Relaxed structures from a DFT study of Ge on Ga's site at the As core of the 90° Shockley partial in GaAs (F-43m)

They can include metastable forms and reference structures, such as a clean host or a free molecule. Learned potentials proposed many of the starting structures, and made any amorphous part.

The defect in the dipole's cell (As288Ga287Ge, charge -1), relaxed in r2SCAN:
576
Lattice="19.6274 -19.6999 0.0151 21.968 19.6999 -0.0305 0 0 16.0337" pbc="T T T"
Ga 22.721 -15.993 0.011
As 15.678 -13.529 0.009
As 22.623 -13.536 0.009
Ga 18 -12.708 0.011
As 10.973 -10.269 0.016
As 17.967 -10.25 0.01
As 24.877 -10.231 0.005
Ga 20.287 -9.433 0.009
As 20.319 -6.977 0.012
As 27.197 -6.985 0.007
Ga 22.636 -6.15 0.01
Ga 29.497 -6.194 0.022
Ga 8.594 -6.119 0.015
Ga 15.698 -6.144 0.003
As 8.501 -3.661 0.017
As 15.824 -3.688 0
As 22.748 -3.697 0.015
As 29.533 -3.748 0.019
Ga 3.812 -2.866 0.012
Ga 18.185 -2.873 0.008
Ga 25.062 -2.86 0.002
As 18.522 -0.428 0.008
As 25.372 -0.417 0.002
Ga 1.118 0.418 0.023
Ga 20.843 0.418 -0.003
As 28.124 2.812 -0.002
As 35.453 2.832 0.009
As 21.136 2.868 0.005
As 14.355 3 -0.005
Ga 16.638 3.747 0.004
Ga 23.47 3.7 0.004
Ga 37.761 3.716 -0.015
As 30.593 6.056 0.008
As 16.709 6.182 0.006
As 23.578 6.159 0.003
Ga 32.923 6.935 -0.01
Ga 19.002 6.989 0
Ga 25.908 6.975 0.007
As 12.129 9.42 -0.016
As 19.021 9.437 -0.002
As 25.943 9.437 -0.002
Ga 14.427 10.209 0.018
Ga 21.319 10.263 -0.008
Ga 28.271 10.254 0.004
As 14.403 12.648 0.049
As 21.281 12.718 -0.015
As 28.246 12.72 -0.01
Ga 16.686 13.467 -0.017
Ga 23.583 13.543 -0.016
As 23.476 15.998 -0.026
Ga 18.853 16.797 -0.022
As 3.457 -0.414 0.078
Ga 7.908 0.4 0.059
Ga 30.532 3.547 0.062
Ga 31.844 -3.064 0.163
Ga 13.882 0.618 0.275
As 32.369 -0.667 0.64
Ga 11.639 0.611 1.308
As 34.675 -0.608 1.735
Ga 12.174 -6.054 1.944
As 12.237 -3.571 1.855
As 28.701 -0.458 1.946
As 10.965 2.933 1.899
Ga 8.702 7.016 1.949
As 16.986 -16.815 2.009
Ga 19.289 -15.982 2.015
As 19.17 -13.531 2.013
As 26.044 -13.503 1.991
Ga 14.465 -12.748 2.014
Ga 21.476 -12.711 2.012
As 14.461 -10.265 2.009
As 21.438 -10.258 2.011
As 28.304 -10.254 1.993
Ga 30.614 -9.504 2.003
Ga 9.812 -9.397 2.024
Ga 16.797 -9.435 2.016
Ga 23.74 -9.428 2.012
As 30.602 -7.079 2.008
As 16.835 -6.968 2.023
As 23.766 -6.978 2.013
As 9.825 -6.903 2.014
Ga 19.172 -6.155 2.019
Ga 26.071 -6.164 2.009
As 5.026 -3.671 2.024
As 19.294 -3.696 2.028
As 26.157 -3.711 2.007
Ga 35.099 -3.022 1.986
Ga 21.63 -2.861 2.017
Ga 28.463 -2.917 2.023
Ga 14.68 -2.812 1.984
As 21.917 -0.41 2.023
Ga 17.493 0.406 2.04
Ga 24.253 0.43 1.991
Ga 39.303 0.434 1.978
As 4.237 2.873 2
As 17.712 2.863 2.009
As 24.615 2.874 2.01
Ga 34.145 3.572 1.999
Ga 20.015 3.694 2.012
Ga 26.992 3.672 2.01
Ga 6.49 3.756 1.963
Ga 13.208 3.821 1.972
As 27.076 6.14 2.009
As 34.092 6.071 1.991
As 13.267 6.24 2.003
As 20.125 6.151 2.006
Ga 29.431 6.922 2.022
Ga 15.573 6.981 2.009
Ga 22.433 6.984 2.006
As 15.58 9.417 2.017
As 22.47 9.443 2
As 29.461 9.416 2.004
Ga 17.869 10.239 2.004
Ga 24.784 10.271 2
As 17.833 12.686 1.997
As 24.76 12.732 1.993
Ga 20.118 13.52 1.991
Ga 27.079 13.568 1.997
As 20.013 15.973 1.978
Ga 22.291 16.814 1.978
As 21.981 19.273 1.989
Ga 32.888 -6.303 2.096
Ga 7.346 -2.792 2.064
As 15.202 -0.401 2.066
Ga 4.652 0.425 2.067
As 31.695 2.75 2.108
As 32.851 -3.871 2.199
As 7.034 -0.338 2.205
Ga 30.962 0.387 2.376
As 11.751 -0.362 3.637
Ga 11.189 -2.751 3.916
As 38.092 -0.429 3.904
Ga 27.635 0.389 3.942
Ga 35.71 0.415 3.854
Ga 9.855 3.804 3.928
As 9.843 6.235 3.946
As 20.441 -16.823 4.018
Ga 22.732 -15.993 4.023
As 15.674 -13.543 4.012
As 22.618 -13.542 4.017
Ga 17.997 -12.718 4.015
Ga 24.908 -12.718 4.011
As 10.976 -10.264 4.023
As 17.969 -10.259 4.015
As 24.863 -10.273 4.013
Ga 27.159 -9.474 4.003
Ga 13.3 -9.39 4.005
Ga 20.288 -9.44 4.015
As 20.324 -6.983 4.017
As 27.154 -7.042 4.012
As 13.319 -6.901 3.985
Ga 29.464 -6.331 4.013
Ga 22.638 -6.152 4.015
Ga 15.676 -6.111 4.026
Ga 8.672 -6.004 4.025
As 29.448 -3.918 4.006
As 36.237 -3.765 4.008
As 22.753 -3.698 4.017
As 15.77 -3.645 4.038
As 8.698 -3.496 4.031
Ga 3.788 -2.879 4.018
Ga 18.153 -2.853 4.031
Ga 25.068 -2.873 4.011
As 3.451 -0.423 4.021
As 25.326 -0.419 4.006
Ga 1.137 0.423 4
As 28.134 2.823 4.034
As 14.28 2.87 3.962
As 21.143 2.872 4.018
As 35.416 2.856 3.982
As 7.571 2.999 3.993
Ga 16.578 3.677 4.007
Ga 23.475 3.707 4.012
Ga 37.753 3.7 3.972
As 16.68 6.131 4.01
As 23.589 6.168 4.009
Ga 32.931 6.942 4.003
Ga 12.134 7.019 4.006
Ga 18.979 6.957 4.009
Ga 25.92 6.992 4.008
As 12.126 9.444 4.011
As 19.01 9.41 4.004
As 25.965 9.461 4.002
Ga 14.438 10.19 4.028
Ga 21.308 10.247 4.004
Ga 28.299 10.296 4
As 21.274 12.703 3.996
As 28.306 12.782 3.994
Ga 16.687 13.484 4.005
Ga 23.574 13.531 3.994
As 23.46 15.985 3.985
Ga 18.854 16.817 3.969
As 18.497 -0.409 4.095
Ga 14.049 0.395 4.054
Ga 20.837 0.421 4.055
Ga 30.557 3.597 4.107
As 30.59 6.088 4.057
As 14.424 12.617 4.056
Ga 31.662 -3.05 4.203
Ga 8.07 0.61 4.292
As 31.14 -0.645 4.701
Ga 10.308 0.601 5.333
As 28.868 -0.615 5.797
As 34.801 -0.481 5.887
Ga 39.25 0.419 5.93
As 10.936 2.925 5.91
As 16.958 -16.825 6.012
Ga 19.27 -15.996 6.02
As 19.159 -13.54 6.023
As 26.042 -13.501 6.03
Ga 14.504 -12.703 6.017
Ga 21.468 -12.721 6.023
As 21.43 -10.266 6.023
As 28.306 -10.256 6.007
As 14.482 -10.235 6.006
Ga 30.608 -9.48 6.033
Ga 9.814 -9.394 6.027
Ga 16.814 -9.424 6.018
Ga 23.732 -9.439 6.016
As 30.6 -7.052 6.04
As 16.852 -6.964 6.015
As 23.755 -6.99 6.022
As 9.825 -6.903 6.028
Ga 19.187 -6.152 6.022
Ga 26.061 -6.195 6.02
Ga 12.172 -6.053 6.01
As 5.001 -3.703 6.014
As 19.314 -3.697 6.021
As 26.126 -3.749 6.023
As 12.225 -3.566 6.009
Ga 28.428 -3.019 5.996
Ga 21.652 -2.863 6.026
Ga 35.08 -2.945 5.994
Ga 7.306 -2.813 6.015
As 21.975 -0.416 6.038
Ga 24.295 0.436 6.029
As 4.233 2.878 6.016
As 17.689 2.862 6.021
As 24.612 2.883 6.021
Ga 13.227 3.716 5.976
Ga 20.007 3.686 6.019
Ga 26.971 3.695 6.011
Ga 34.226 3.686 6.022
Ga 6.497 3.759 6.022
As 20.119 6.147 6.016
As 13.252 6.165 5.997
As 27.071 6.159 6.016
As 34.151 6.151 6.003
Ga 15.554 6.948 6.014
Ga 8.707 7.006 5.968
Ga 22.431 6.976 6.013
Ga 29.414 6.974 6.032
As 15.577 9.386 6.024
As 22.467 9.434 6.009
As 29.453 9.45 6.014
Ga 17.867 10.22 6.006
Ga 24.782 10.257 6.007
As 17.84 12.667 5.997
As 24.75 12.716 5.999
Ga 20.117 13.528 5.995
Ga 27.067 13.542 5.994
As 20.009 15.986 5.979
Ga 22.29 16.826 5.985
As 21.978 19.286 5.964
Ga 32.9 -6.3 6.067
As 32.871 -3.87 6.121
Ga 14.636 -2.782 6.065
As 6.752 -0.402 6.098
Ga 4.474 0.415 6.058
Ga 17.313 0.417 6.092
As 31.903 2.818 6.112
As 14.92 -0.331 6.209
Ga 32.562 0.429 6.353
As 10.197 -0.388 7.642
Ga 10.812 -2.776 7.917
Ga 35.919 0.378 7.869
Ga 9.869 3.775 7.931
As 20.429 -16.825 8.027
Ga 22.72 -15.994 8.029
As 15.677 -13.534 8.025
As 22.622 -13.537 8.027
Ga 17.998 -12.71 8.029
Ga 24.904 -12.674 8.021
As 10.979 -10.252 8.034
As 17.969 -10.25 8.028
As 24.877 -10.232 8.022
Ga 13.312 -9.416 8.015
Ga 20.29 -9.432 8.028
Ga 27.18 -9.429 8.011
As 20.326 -6.974 8.031
As 27.199 -6.983 8.026
As 13.353 -6.943 7.993
Ga 29.505 -6.195 8.042
Ga 8.594 -6.118 8.034
Ga 15.703 -6.139 8.023
Ga 22.645 -6.147 8.031
As 36.234 -3.793 7.982
As 8.501 -3.661 8.036
As 15.83 -3.683 8.02
As 22.768 -3.689 8.033
As 29.556 -3.743 8.036
Ga 3.81 -2.866 8.03
Ga 18.192 -2.868 8.03
Ga 25.093 -2.862 8.033
As 18.536 -0.424 8.033
As 25.501 -0.419 7.966
As 38.224 -0.437 7.966
Ga 1.108 0.416 8.037
Ga 20.863 0.418 8.031
Ga 27.893 0.416 7.963
As 35.439 2.819 8.003
As 7.626 2.881 8.003
As 21.14 2.869 8.026
As 28.18 2.859 7.991
As 14.354 3.001 8.014
Ga 16.637 3.75 8.024
Ga 23.473 3.702 8.027
Ga 37.748 3.706 7.999
As 30.596 6.113 8.025
As 9.836 6.209 7.968
As 16.707 6.184 8.025
As 23.58 6.159 8.023
Ga 12.133 6.988 7.999
Ga 18.999 6.993 8.019
Ga 25.912 6.971 8.025
Ga 32.935 6.958 8.008
As 12.126 9.419 8.013
As 19.02 9.44 8.018
As 25.945 9.434 8.017
Ga 14.433 10.183 8.025
Ga 21.317 10.265 8.011
Ga 28.271 10.255 8.024
As 14.417 12.612 8.044
As 21.279 12.72 8.004
As 28.246 12.721 8.009
Ga 16.689 13.465 7.994
Ga 23.581 13.544 8.003
As 23.473 15.999 7.992
Ga 18.852 16.799 7.985
As 3.449 -0.415 8.094
Ga 7.907 0.399 8.078
Ga 30.579 3.631 8.063
Ga 31.874 -3.036 8.175
Ga 13.879 0.619 8.294
As 32.41 -0.639 8.581
Ga 11.637 0.611 9.327
As 34.706 -0.62 9.742
As 12.237 -3.57 9.872
As 10.964 2.933 9.917
As 16.978 -16.819 10.023
Ga 19.282 -15.984 10.032
As 19.169 -13.532 10.03
As 26.043 -13.501 10.01
Ga 14.465 -12.748 10.03
Ga 21.475 -12.71 10.03
As 14.464 -10.265 10.026
As 21.442 -10.255 10.029
As 28.301 -10.249 10.013
Ga 30.604 -9.487 10.029
Ga 9.815 -9.395 10.045
Ga 16.799 -9.433 10.034
Ga 23.745 -9.422 10.031
As 30.594 -7.059 10.043
As 16.841 -6.965 10.041
As 23.777 -6.971 10.033
As 9.827 -6.902 10.033
Ga 19.18 -6.15 10.037
Ga 26.083 -6.151 10.031
Ga 12.176 -6.052 9.962
As 5.024 -3.671 10.042
As 19.311 -3.691 10.045
As 26.185 -3.698 10.038
Ga 35.098 -3.039 9.995
Ga 21.653 -2.855 10.039
Ga 14.681 -2.81 10.002
As 21.993 -0.409 10.03
As 28.771 -0.449 10.047
Ga 24.369 0.417 10.01
Ga 39.276 0.427 9.99
As 4.236 2.874 10.018
As 17.712 2.867 10.028
As 24.638 2.869 10.021
Ga 34.134 3.563 10.002
Ga 20.016 3.698 10.03
Ga 27.013 3.656 10.036
Ga 6.489 3.758 9.981
Ga 13.207 3.822 9.991
As 27.087 6.13 10.023
As 34.097 6.068 10.002
As 13.266 6.241 10.023
As 20.124 6.154 10.024
Ga 29.435 6.932 10.05
Ga 8.7 7.019 9.968
Ga 15.572 6.983 10.029
Ga 22.433 6.985 10.025
As 15.579 9.417 10.038
As 22.469 9.445 10.018
As 29.462 9.423 10.028
Ga 17.866 10.245 10.023
Ga 24.784 10.271 10.018
As 17.827 12.693 10.017
As 24.759 12.732 10.01
Ga 20.113 13.525 10.008
Ga 27.078 13.567 10.016
As 20.003 15.978 9.994
Ga 22.282 16.817 9.994
As 21.963 19.274 10
Ga 32.902 -6.351 10.08
Ga 28.5 -2.904 10.051
Ga 7.343 -2.792 10.082
As 15.203 -0.4 10.082
Ga 4.647 0.425 10.084
Ga 17.493 0.409 10.057
As 31.691 2.774 10.087
As 32.88 -3.949 10.159
As 7.03 -0.338 10.222
Ga 31.037 0.386 10.304
As 11.749 -0.362 11.654
Ga 11.188 -2.752 11.933
As 38.097 -0.427 11.943
Ga 35.694 0.388 11.869
Ga 9.854 3.807 11.945
As 20.439 -16.82 12.034
Ga 22.731 -15.988 12.039
As 15.67 -13.551 12.029
As 22.622 -13.536 12.034
Ga 17.993 -12.721 12.032
Ga 24.914 -12.705 12.029
As 10.979 -10.273 12.042
As 17.97 -10.261 12.032
As 24.876 -10.255 12.032
Ga 13.3 -9.394 12.022
Ga 20.29 -9.438 12.033
Ga 27.172 -9.439 12.023
As 20.332 -6.981 12.035
As 27.184 -6.999 12.035
As 13.32 -6.903 12.001
Ga 29.483 -6.217 12.044
Ga 15.677 -6.112 12.041
Ga 22.647 -6.145 12.036
Ga 8.671 -6.005 12.043
As 22.776 -3.692 12.037
As 36.227 -3.749 12.036
As 8.697 -3.496 12.048
Ga 3.783 -2.878 12.034
Ga 18.157 -2.851 12.042
As 3.444 -0.421 12.036
As 25.421 -0.417 12.045
Ga 1.127 0.423 12.013
Ga 20.861 0.417 12.05
As 35.403 2.836 11.988
As 14.28 2.87 11.978
As 21.151 2.87 12.029
As 7.571 3.001 12.009
Ga 16.576 3.681 12.024
Ga 23.487 3.698 12.028
Ga 37.739 3.688 11.988
As 16.679 6.136 12.031
As 9.843 6.238 11.963
As 23.593 6.162 12.022
Ga 32.936 6.929 12.019
Ga 12.134 7.025 12.023
Ga 18.978 6.961 12.026
Ga 25.924 6.984 12.022
As 19.008 9.415 12.021
As 12.127 9.451 12.028
As 25.967 9.456 12.017
Ga 21.305 10.25 12.021
Ga 28.299 10.294 12.023
As 21.269 12.706 12.013
As 28.305 12.78 12.013
Ga 16.68 13.497 12.027
Ga 23.57 13.532 12.011
As 23.454 15.987 12.001
Ga 18.85 16.824 11.99
As 29.496 -3.786 12.074
As 15.773 -3.645 12.052
Ga 31.767 -3.01 12.132
Ga 25.097 -2.858 12.051
As 32.313 -0.655 12.052
As 18.512 -0.408 12.099
Ga 14.048 0.395 12.069
As 28.142 2.816 12.065
Ga 30.542 3.577 12.097
As 30.599 6.075 12.08
Ga 14.439 10.197 12.051
As 14.42 12.622 12.076
Ga 27.783 0.353 12.16
Ga 8.069 0.611 12.308
Ga 10.307 0.602 13.349
As 10.937 2.926 13.926
As 16.956 -16.824 14.029
Ga 19.269 -15.994 14.036
As 19.161 -13.538 14.039
As 26.044 -13.497 14.046
Ga 14.493 -12.722 14.033
Ga 21.47 -12.715 14.039
As 21.437 -10.259 14.039
As 14.475 -10.249 14.022
As 28.309 -10.247 14.023
Ga 30.608 -9.46 14.044
Ga 9.813 -9.401 14.043
Ga 16.808 -9.431 14.034
Ga 23.74 -9.423 14.033
As 16.848 -6.971 14.03
As 23.772 -6.973 14.041
As 9.825 -6.908 14.044
Ga 19.183 -6.155 14.035
Ga 26.079 -6.151 14.04
Ga 12.171 -6.057 14.025
As 5 -3.701 14.029
As 19.31 -3.701 14.033
As 12.224 -3.569 14.024
Ga 21.648 -2.866 14.036
Ga 35.076 -2.924 14.034
Ga 7.305 -2.812 14.031
As 21.967 -0.419 14.042
As 34.86 -0.435 14.001
Ga 24.289 0.424 14.03
Ga 39.261 0.419 13.953
As 4.233 2.88 14.031
As 17.691 2.861 14.034
As 24.617 2.875 14.038
Ga 34.232 3.637 14.04
Ga 13.228 3.715 13.991
Ga 20.01 3.683 14.029
Ga 26.979 3.698 14.043
Ga 6.497 3.762 14.038
As 20.12 6.144 14.029
As 34.139 6.114 14.023
As 13.253 6.165 14.01
As 27.07 6.159 14.035
Ga 8.708 7.014 13.983
Ga 15.553 6.958 14.035
Ga 22.433 6.973 14.026
As 22.467 9.432 14.022
As 29.455 9.437 14.033
Ga 17.865 10.225 14.025
Ga 24.781 10.255 14.021
As 17.835 12.672 14.017
As 24.75 12.715 14.013
Ga 20.113 13.53 14.015
Ga 27.066 13.544 14.011
As 20.005 15.987 14
Ga 22.287 16.826 14.004
As 21.985 19.287 13.989
As 30.602 -7.03 14.053
Ga 32.9 -6.274 14.089
As 32.865 -3.845 14.132
As 26.182 -3.707 14.055
Ga 14.636 -2.783 14.078
Ga 28.46 -2.801 14.059
As 29.067 -0.457 14.061
As 6.751 -0.401 14.113
Ga 4.473 0.417 14.071
Ga 17.316 0.416 14.096
As 31.893 2.751 14.121
Ga 29.417 6.955 14.055
As 15.573 9.399 14.051
As 14.922 -0.333 14.22
Ge 32.462 0.291 14.272
As 10.197 -0.388 15.657
Ga 10.812 -2.776 15.931
Ga 27.729 0.354 15.887
Ga 9.87 3.776 15.946
As 20.431 -16.824 16.043
Ga 24.904 -12.674 16.037
Ga 13.305 -9.426 16.03
Ga 27.18 -9.429 16.027
As 13.348 -6.951 16.008
As 36.232 -3.791 16.011
As 38.252 -0.436 16.001
Ga 35.966 0.408 15.964
As 7.627 2.882 16.018
As 9.838 6.21 15.981
Ga 12.136 6.988 16.01
